Compound	Space group	System	Functional	Remark	Result
Cd6SnO8	Fm-3m	-	r²SCAN	-	formation energy -1.38 eV atom⁻¹
Ra3Ta4O12	Im-3m, no. 229	-	r²SCAN	-	elastic shear modulus 121 GPa; Young's modulus E 302 GPa
Sc4Pb2C	I4/mmm, no. 139	-	r²SCAN	-	elastic shear modulus 50 GPa; Young's modulus E 125 GPa
Rb2Bi4Se7	P21/m, no. 11	-	r2SCAN+rVV10	-	elastic shear modulus 18 GPa; Young's modulus E 46 GPa
Li4GeO4	Cmcm, no. 63	point defect V_O⁰	HSE06	-	M_tot(with vacancy) − M_tot(pristine) 0.00 μ_B
Li4Mn3Fe3Nb2O16	P1	(120) surface	r²SCAN	on the MnFeO3 side of (120), C next to Fe, H to O	r2SCAN dissociative adsorption energy of CH4 (adjacent fragments) 0.19 eV
CrBe7Sn8Sb16	I-4, no. 82	-	HSEsol	-	calculated electronic band gap 0.00 eV
hexagonal TaSi2	-	-	r²SCAN	-	average vacancy-set energy 2.05 eV
Ca2SF2	P-3m1, no. 164	-	r²SCAN	-	density 2.89 g/cm³; energy relative to competing phases 35 meV per atom; cohesive energy of the solid 5.27 eV atom⁻¹
Li3Ca2	Fdd2, no. 43	-	r²SCAN	-	B_0 16 GPa
AgMgGaTe3	C222, no. 21	-	r2SCAN+rVV10	-	B_0 45 GPa
In2AlSb3	I-4m2, no. 119	point defect H_i	r2SCAN+rVV10, against HSE06's band edges	-	ionisation energy of the defect's deepest level with respect to the closer band edge 0.36 eV; donor ionization energy ΔE_D from the conduction band edge 0.57 eV; energy of the defect's acceptor level (E_VBM = 0) 0.36 eV; formation energy of H_i⁺ at the VBM 1.48 eV
ordered Ga0.875Al0.125Bi	F-43m, no. 216	-	r²SCAN	-	B_0 43 GPa
Ni7PdSi8 (1-11) surface	P-1, no. 2	without spin polarization	r²SCAN	-	surface energy σ 1.68 J/m²
Zr5CN4	R-3m, no. 166	point defect V_N⁰, N-rich	r²SCAN	-	E_form 3.51 eV
ordered AlSb0.5P0.5	I-42d, no. 122	-	r²SCAN	-	density 3.49 g/cm³; energy relative to competing phases 39 meV per atom; cohesive energy of the solid 3.75 eV atom⁻¹